compound & space group & theory & remark & result \\
\hline
LaRhGa$_{3}$ & Cmcm & r2SCAN & - & Rh–Ga nearest-neighbor distance 2.46 Å; La–Ga nearest-neighbor distance 3.12 Å \\
Ni$_{2}$Au$_{8}$Zn & C2/m & r2SCAN & - & DOS(E$_{F}$) (with SOC) 0.45 per eV per atom \\
NbFe$_{3}$ & P6$_{3}$/mmc & r2SCAN & - & Fermi-level density of states 0.98 per eV per atom \\
BaIrAl$_{2}$ & R-3m & r2SCAN & - & mean atomic volume 24.5 A^3/atom \\
RbCaTiCl$_{6}$ & C2/c & r2SCAN+U+rVV10 & - & energy above hull (E$_{hull}$) 32 meV per atom; calculated density 2.33 g/cm^3 \\
Na$_{2}$ThPuSe$_{4}$ & P2/m & HSE06 & - & calculated E$_{gap}$ 0.00 eV \\
Zr3Pd4Cu2 & C2/m & r2SCAN & - & interband ε$_{2}$ at 0.5 eV 34; interband ε$_{2}$ at 0.75 eV 28; interband ε$_{2}$ at 1 eV 25; interband ε$_{2}$ at 1.25 eV 22; interband ε$_{2}$ at 1.5 eV 16; interband ε$_{2}$ at 2 eV 19 \\
Ni$_{3}$Pt$_{2}$B$_{2}$ & C2/m & r2SCAN & - & bulk modulus B 251 GPa \\
MnCoAs & Pnma & r2SCAN & - & magnetic polarization J 0.90 T; spin polarization of the density of states at the Fermi level -7 % \\
Mo$_{2}$AsS$_{2}$ & P2$_{1}$/m & r2SCAN & - & number of electrons in occupied 3p states per S atom 4.2; S 3p-band center vs. E$_{F}$ (occupied states) -4.58 eV \\
Ti$_{4}$Ir$_{3}$ & P-1 & r2SCAN & - & Fermi-level density of states 0.54 per eV per atom \\
Zr9In2Sn & P4/mmm & r2SCAN & - & plasma frequency 3.32 eV; square root of the mean-square Fermi velocity 3.91 ×10⁵ m/s; ρ$_{0λ}$ product 18.2 ×10⁻¹⁶ Ω m²; lowest Drude plasma frequency 3.20 eV; plasma frequency along the direction where it is highest 3.38 eV; ρλ product along the best axis 17.4 ×10⁻¹⁶ Ω m² \\
MgMn$_{3}$Ru$_{3}$P$_{4}$ & P-6m2 & r2SCAN & - & Ru–P nearest-neighbor distance 2.34 Å; Mn–P nearest-neighbor distance 2.44 Å; Mg–P nearest-neighbor distance 2.75 Å \\
La$_{3}$Rh$_{4}$Sn$_{2}$ & C2/m & r2SCAN & - & real dielectric function ε$_{1}$(633 nm) 3.4; imaginary dielectric function ε$_{2}$(633 nm) 17 \\
VWN & P4/nmm & r2SCAN & - & real dielectric function ε$_{1}$(633 nm) 12; imaginary dielectric function ε$_{2}$(633 nm) 24 \\
AuZnSb & F-43m & r2SCAN & metallic, and in good metals electrons carry most of the heat & K/G 6.96; v$_{l}$ 3.28 km/s; transverse wave speed c$_{T}$ 1.14 km/s; Debye-averaged speed of sound 1.29 km/s; Debye temperature (Θ$_{D}$) 138 K; glass limit of κ$_{lat}$ 0.40 W/(m K) \\